DFT results

MoVNb₂ (Fm-3m, No. 225) by DFT-PBEsol => density of states within about 0.2 eV of the Fermi level 1.227 states/eV per atom, mean Fermi velocity 5.025 10⁵ m/s
CuBaGe₃ (I4mm, No. 107) by AM05 => density of states within about 0.2 eV of the Fermi level 0.207 states/eV per atom
AlAg₈ (I4/mmm, No. 139), (110) plane strained biaxially by +3% by DFT-HSE06 => density of states within about 0.2 eV of the Fermi level 0.241 states/eV per atom, energy relative to the unstrained cell 6.589 meV/atom, mean in-plane stress, positive in tension 1.317 GPa
Zn₂ZrMg (Amm2, No. 38) by DFT-r2SCAN => density of states within about 0.2 eV of the Fermi level 0.536 states/eV per atom, mean Fermi velocity 4.151 10⁵ m/s, Drude plasma energy (mean over directions) 3.934 eV, resistivity times mean free path, ρλ (mean over directions) 15.76 10⁻¹⁶ Ω m²
AlCoGe (P4/nmm, No. 129), (110) plane strained biaxially by -1% by r2SCAN+SOC => density of states within about 0.2 eV of the Fermi level 0.323 states/eV per atom, largest spin moment on one atom 0.647 μB, largest orbital moment on one atom, in size 0.024 μB
Co₂ZrP₂ (P-3m1, No. 164), +3% strain applied along the [11-20] axis by LAK => density of states within about 0.2 eV of the Fermi level 0.807 states/eV per atom
ordered Ta₀.₅Nb₀.₅N (Pmm2, No. 25) by DFT-r2SCAN => density of states within about 0.2 eV of the Fermi level 0.040 states/eV per atom
GaSb₃STe₅ (R3m, No. 160) by MS2 => density of states within about 0.2 eV of the Fermi level 0.137 states/eV per atom